Calculated properties

Compound; Symmetry; Theory; Computed bandgap [eV]
Nb3W2Al; P4/mmm; HSE06; 0.00